| Formula | Method | Remark | Thermochemical threshold energy at 0 K [eV] |
|---|---|---|---|
| the gas-phase dissociative ionization e⁻ + ZnCl(NMe2) → Zn(NMe2)⁺ + Cl + 2 e⁻ | B2GP-PLYP-D3(BJ)//ωB97X-D3(BJ) | not checked against measurements | 11.78 |